C3Nb3V (R3m) by r2SCAN → enthalpy of formation -0.7 eV per atom
NiPd2Sn (P4/mmm) by HSE06 → calculated VBM–CBM gap 0.0 eV
LuCoGaO4 (Cm), at 12 GPa by HSE06 → maximum local spin moment 2.579 μ_B
SeSiZn (P3m1) by PET-MAD-S 1.6 (machine-learned potential) → V/N 18 Å³ per atom
Cu4MoTi5 (P4/mmm), constrained to the Ti5MoRu4 lattice by vdW-DF-C09 → net magnetization 0.2 μB per atom
antimony trisulfide (Sb2S3) (R-3c), P = 0.5 GPa by TM → strong-absorption edge at α = 10 × 10⁴ cm⁻¹ 1.914 eV, reflectivity R(λ = 589 nm) 38.73 %, real refractive index (589 nm) 4.196, Im(ñ) at 589 nm 0.631, real refractive index (193 nm) 1.579, Im(ñ) at 193 nm 1.606 [experimental value: Sb2S3 (Pnma) at ambient pressure: refractive index 3.308 (at 1550 nm, crystalline state, ellipsometry)]
Mg2Ti5 (C2/m), uniaxial [010] strain of +1.5% by r2SCAN → V/N 18 Å³ per atom
Ti3SnO8 (P2), -0.75% uniaxial strain along [100] by r2SCAN → largest Ti–ligand distance in the first coordination shell 2.147 angstrom, average Poisson strain 0.267 %